Simulation summary

| formula | space group | case | functional | remark | result |
|---|---|---|---|---|---|
| NaTbSe₂ | I4₁/amd | (100) surface plane | band alignment (HSE06, as a correction to r²SCAN+rVV10) | 4f levels left out | lower of the HSE06 electron and hole injection barriers from GaAs 0.08 eV; hole barrier height Φh from GaAs (HSE06, most stable facet) 0.08 eV; HSE06 conduction band offset relative to GaAs for the most stable surface 0.89 eV |
| Mg₂CdSe₃ | Cc | (010) surface plane | band alignment (HSE06, as a correction to r²SCAN+rVV10) | - | lower of the HSE06 electron and hole injection barriers from GaAs -0.06 eV; hole barrier height Φh from GaAs (HSE06, most stable facet) 1.51 eV; HSE06 conduction band offset relative to GaAs for the most stable surface -0.06 eV |
| Ba2CaTi3O9 | P4/mmm | (001) surface | band alignment (HSE06, as a correction to r²SCAN+rVV10) | from the mean of two faces 3.3 eV apart; about 0.5 eV more on a face of like energy; the crystal distorts in a learned potential | lower of the HSE06 electron and hole injection barriers from GaAs -0.09 eV |
| AgCd₂AlSe₄ | I4̄2m | (101) surface plane | band alignment (HSE06, as a correction to r²SCAN+rVV10) | - | lower of the HSE06 electron and hole injection barriers from GaAs -0.58 eV; hole barrier height Φh from GaAs (HSE06, most stable facet) 0.99 eV; HSE06 conduction band offset relative to GaAs for the most stable surface -0.58 eV |
| Ba₂MgZr₃O₉ | P4/mmm | (001) surface plane | band alignment (HSE06, as a correction to r²SCAN+rVV10) | the crystal distorts in a learned potential | lower of the HSE06 electron and hole injection barriers from GaAs 0.74 eV; hole barrier height Φh from GaAs (HSE06, most stable facet) 1.74 eV; HSE06 conduction band offset relative to GaAs for the most stable surface 0.74 eV |
| CsTbS₂ | P6₃/mmc | (0001) surface plane | band alignment (HSE06, as a correction to r²SCAN+rVV10) | 4f levels left out | lower of the HSE06 electron and hole injection barriers from GaAs -2.90 eV; hole barrier height Φh from GaAs (HSE06, most stable facet) -2.90 eV; HSE06 conduction band offset relative to GaAs for the most stable surface 4.52 eV |
| Tl2PbW2O8 | R-3m | (0001) surface | band alignment (HSE06, as a correction to r²SCAN+rVV10) | the crystal distorts in a learned potential | lower of the HSE06 electron and hole injection barriers from GaAs 0.74 eV; hole barrier height Φh from GaAs (HSE06, most stable facet) 0.74 eV; HSE06 conduction band offset relative to GaAs for the most stable surface 2.28 eV |
| GdBiS₃ | R3c | (112̄0) surface plane | band alignment (HSE06, as a correction to r²SCAN+rVV10) | a learned potential puts a cut that couldn't be used 0.19 J/m² lower | lower of the HSE06 electron and hole injection barriers from GaAs 0.37 eV; hole barrier height Φh from GaAs (HSE06, most stable facet) 0.56 eV; HSE06 conduction band offset relative to GaAs for the most stable surface 0.37 eV |